| formula | symmetry | system | theory | result |
|---|---|---|---|---|
| Pd$_{6}$YCa | No. 123 | - | DFT (r2SCAN) | unscreened Drude plasma frequency ħω_p 4.43 eV; lowest plasmon energy 8.90 eV; solar absorptance α$_{s}$ (opaque) 49 %; T$_{vis}$ of a 10 nm film 25 %; width of the hyperbolic region 0.00 eV; mean ε2 over 800–2500 nm (interband only, no Drude term) 11 |
| Y2Pt3Al4Si | P-4m2 | - | DFT (r2SCAN) | reflectance at a wavelength of 450 nm 47 %; reflectance at a wavelength of 550 nm 55 %; reflectance at a wavelength of 633 nm 56 %; reflectance at a wavelength of 650 nm 56 % |
| CdTlCsCl$_{6}$ | No. 149 | - | r2SCAN + SOC | spin-splitting energy ΔE (VB) 24 meV; spin splitting Δ$_{CB}$ 0.00 meV |
| α-RbN$_{3}$ | No. 140 | - | DFT (r2SCAN) | stiffness coefficient c$_{11}$ 38.6 GPa; stiffness coefficient c$_{12}$ 16.2 GPa; stiffness coefficient c$_{13}$ 13.1 GPa; stiffness coefficient c$_{33}$ 30.1 GPa; stiffness coefficient c$_{44}$ 8.8 GPa; stiffness coefficient c$_{66}$ 13.6 GPa |
| Yb$_{3}$P$_{2}$S$_{8}$ | No. 164 | - | r2SCAN+rVV10 | maximum ρλ over the transport axes 194 ×10⁻¹⁶ Ω m² |
| Nb$_{3}$Ge | No. 86 | - | DFT (r2SCAN) | K$_{0}$ 185 GPa |
| Au$_{2}$Pd$_{3}$Sb$_{2}$ | No. 12 | - | DFT (r2SCAN) | d$_{NN}$(Pd–Sb) 2.68 angstrom; d$_{NN}$(Pd–Au) 2.84 angstrom |
| Ba$_{6}$Sb$_{3}$IBr$_{2}$ | No. 12 | 121Sb Mössbauer spectrum | r2SCAN+rVV10 | site-averaged isomer shift δ$_{IS}$ (rel. to InSb) 1.16 mm/s |